DFT results

ReAl2Si (P42/mnm), temperature: 300 / HSE / maximum directional lattice thermal conductivity κ$_{lat}$ at room temperature (BTE with HSE06 force constants): 15.41 W/mK / average isotopically pure lattice thermal conductivity at room temperature (BTE, HSE06): 14.49 W/mK / relative weight of the four-phonon channel in the scattering of phonons that carry heat, from HSE06-based Boltzmann transport at room temperature: 3.3 % / Λ$_{50}$ at room temperature (phonon BTE, HSE06): 91.9 nm / lattice thermal conductivity κ$_{a}$ at room temperature (Boltzmann transport, HSE06 hybrid functional): 15.41 W/mK / HSE06 phonon thermal conductivity in the b direction at room temperature from Boltzmann transport theory: 15.41 W/mK
Al5C3N (P63/mmc) / HSE / maximum directional lattice thermal conductivity κ$_{lat}$ at room temperature (BTE with HSE06 force constants): 17.93 W/mK
FePt2TaO8 (Immm), temperature: 300 / HSE (remark: without scattering by spins, k-mesh untested) / maximum directional lattice thermal conductivity κ$_{lat}$ at room temperature (BTE with HSE06 force constants): 38.70 W/mK / average isotopically pure lattice thermal conductivity at room temperature (BTE, HSE06): 26.62 W/mK / lattice thermal conductivity κ$_{a}$ at room temperature (Boltzmann transport, HSE06 hybrid functional): 20.02 W/mK / HSE06 phonon thermal conductivity in the b direction at room temperature from Boltzmann transport theory: 20.81 W/mK / κ$_{L}$ along c at room temperature (HSE06, phonon BTE): 38.70 W/mK
tetragonal Mg$_{4}$CuAg$_{3}$Sb$_{4}$ (#119), temperature: 300 / HSE (remark: k-mesh untested) / maximum directional lattice thermal conductivity κ$_{lat}$ at room temperature (BTE with HSE06 force constants): 0.72 W/mK / average isotopically pure lattice thermal conductivity at room temperature (BTE, HSE06): 0.66 W/mK / lattice thermal conductivity κ$_{a}$ at room temperature (Boltzmann transport, HSE06 hybrid functional): 0.63 W/mK / HSE06 phonon thermal conductivity in the b direction at room temperature from Boltzmann transport theory: 0.63 W/mK / κ$_{L}$ along c at room temperature (HSE06, phonon BTE): 0.72 W/mK
monoclinic CaCo$_{2}$MnO$_{6}$ (#8), temperature: 300 / HSE (remark: without scattering by spins) / maximum directional lattice thermal conductivity κ$_{lat}$ at room temperature (BTE with HSE06 force constants): 42.32 W/mK / average isotopically pure lattice thermal conductivity at room temperature (BTE, HSE06): 30.59 W/mK / lattice thermal conductivity κ$_{a}$ at room temperature (Boltzmann transport, HSE06 hybrid functional): 42.31 W/mK / HSE06 phonon thermal conductivity in the b direction at room temperature from Boltzmann transport theory: 39.31 W/mK / κ$_{L}$ along c at room temperature (HSE06, phonon BTE): 11.61 W/mK
beta-NaFeO2-type magnesium tin nitride / HSE / maximum directional lattice thermal conductivity κ$_{lat}$ at room temperature (BTE with HSE06 force constants): 48.94 W/mK / relative increase in HSE06 κ$_{ph}$ at room temperature with all elements monoisotopic: 10.0 %
hexagonal W$_{2}$Si$_{3}$As$_{3}$SeS$_{3}$ (#174), temperature: 300 / HSE06+D3 / maximum directional lattice thermal conductivity κ$_{lat}$ at room temperature (BTE with HSE06 force constants): 62.04 W/mK / average isotopically pure lattice thermal conductivity at room temperature (BTE, HSE06): 43.51 W/mK / relative weight of the four-phonon channel in the scattering of phonons that carry heat, from HSE06-based Boltzmann transport at room temperature: 6.6 % / Λ$_{50}$ at room temperature (phonon BTE, HSE06): 186.3 nm / lattice thermal conductivity κ$_{a}$ at room temperature (Boltzmann transport, HSE06 hybrid functional): 62.04 W/mK / HSE06 phonon thermal conductivity in the b direction at room temperature from Boltzmann transport theory: 62.04 W/mK
ScTa3O6 (P6322), temperature: 300 / HSE / maximum directional lattice thermal conductivity κ$_{lat}$ at room temperature (BTE with HSE06 force constants): 47.28 W/mK / average isotopically pure lattice thermal conductivity at room temperature (BTE, HSE06): 34.54 W/mK / relative weight of the four-phonon channel in the scattering of phonons that carry heat, from HSE06-based Boltzmann transport at room temperature: 2.8 % / Λ$_{50}$ at room temperature (phonon BTE, HSE06): 92.6 nm / lattice thermal conductivity κ$_{a}$ at room temperature (Boltzmann transport, HSE06 hybrid functional): 47.28 W/mK / HSE06 phonon thermal conductivity in the b direction at room temperature from Boltzmann transport theory: 47.28 W/mK
orthorhombic Be$_{5}$Si$_{2}$N$_{6}$ (#21), temperature: 300 / HSE / maximum directional lattice thermal conductivity κ$_{lat}$ at room temperature (BTE with HSE06 force constants): 121.22 W/mK / average isotopically pure lattice thermal conductivity at room temperature (BTE, HSE06): 112.04 W/mK / relative weight of the four-phonon channel in the scattering of phonons that carry heat, from HSE06-based Boltzmann transport at room temperature: 1.8 % / Λ$_{50}$ at room temperature (phonon BTE, HSE06): 136.7 nm / lattice thermal conductivity κ$_{a}$ at room temperature (Boltzmann transport, HSE06 hybrid functional): 121.22 W/mK / HSE06 phonon thermal conductivity in the b direction at room temperature from Boltzmann transport theory: 101.52 W/mK
Pt2GeP2S (P21), temperature: 300 / HSE / maximum directional lattice thermal conductivity κ$_{lat}$ at room temperature (BTE with HSE06 force constants): 46.44 W/mK / average isotopically pure lattice thermal conductivity at room temperature (BTE, HSE06): 47.30 W/mK / relative weight of the four-phonon channel in the scattering of phonons that carry heat, from HSE06-based Boltzmann transport at room temperature: 2.7 % / Λ$_{50}$ at room temperature (phonon BTE, HSE06): 265.1 nm / lattice thermal conductivity κ$_{a}$ at room temperature (Boltzmann transport, HSE06 hybrid functional): 44.64 W/mK / HSE06 phonon thermal conductivity in the b direction at room temperature from Boltzmann transport theory: 46.44 W/mK
orthorhombic ZrWRe$_{2}$N$_{6}$ (#38), temperature: 300 / HSE / maximum directional lattice thermal conductivity κ$_{lat}$ at room temperature (BTE with HSE06 force constants): 81.72 W/mK / average isotopically pure lattice thermal conductivity at room temperature (BTE, HSE06): 68.27 W/mK / relative weight of the four-phonon channel in the scattering of phonons that carry heat, from HSE06-based Boltzmann transport at room temperature: 1.4 % / Λ$_{50}$ at room temperature (phonon BTE, HSE06): 138.1 nm / lattice thermal conductivity κ$_{a}$ at room temperature (Boltzmann transport, HSE06 hybrid functional): 25.14 W/mK / HSE06 phonon thermal conductivity in the b direction at room temperature from Boltzmann transport theory: 81.72 W/mK
Cs3KHf2O6 (Ama2), temperature: 300 / HSE / maximum directional lattice thermal conductivity κ$_{lat}$ at room temperature (BTE with HSE06 force constants): 1.23 W/mK / average isotopically pure lattice thermal conductivity at room temperature (BTE, HSE06): 0.75 W/mK / relative weight of the four-phonon channel in the scattering of phonons that carry heat, from HSE06-based Boltzmann transport at room temperature: 21.0 % / Λ$_{50}$ at room temperature (phonon BTE, HSE06): 1.6 nm / lattice thermal conductivity κ$_{a}$ at room temperature (Boltzmann transport, HSE06 hybrid functional): 1.23 W/mK / HSE06 phonon thermal conductivity in the b direction at room temperature from Boltzmann transport theory: 0.47 W/mK
Mg12Se2S21 (P3), temperature: 300 / HSE / maximum directional lattice thermal conductivity κ$_{lat}$ at room temperature (BTE with HSE06 force constants): 1.62 W/mK / average isotopically pure lattice thermal conductivity at room temperature (BTE, HSE06): 1.63 W/mK / relative weight of the four-phonon channel in the scattering of phonons that carry heat, from HSE06-based Boltzmann transport at room temperature: 18.5 % / Λ$_{50}$ at room temperature (phonon BTE, HSE06): 5.6 nm / lattice thermal conductivity κ$_{a}$ at room temperature (Boltzmann transport, HSE06 hybrid functional): 1.62 W/mK / HSE06 phonon thermal conductivity in the b direction at room temperature from Boltzmann transport theory: 1.62 W/mK
tetragonal SbBO$_{4}$ (#141), temperature: 300 / HSE / maximum directional lattice thermal conductivity κ$_{lat}$ at room temperature (BTE with HSE06 force constants): 28.58 W/mK / average isotopically pure lattice thermal conductivity at room temperature (BTE, HSE06): 24.28 W/mK / relative weight of the four-phonon channel in the scattering of phonons that carry heat, from HSE06-based Boltzmann transport at room temperature: 2.6 % / Λ$_{50}$ at room temperature (phonon BTE, HSE06): 66.7 nm / lattice thermal conductivity κ$_{a}$ at room temperature (Boltzmann transport, HSE06 hybrid functional): 21.82 W/mK / HSE06 phonon thermal conductivity in the b direction at room temperature from Boltzmann transport theory: 21.82 W/mK
monoclinic sodium aurate (#14) / HSE / maximum directional lattice thermal conductivity κ$_{lat}$ at room temperature (BTE with HSE06 force constants): 3.56 W/mK
monoclinic TlPbCuSiO$_{4}$ (#7) / HSE / maximum directional lattice thermal conductivity κ$_{lat}$ at room temperature (BTE with HSE06 force constants): 0.57 W/mK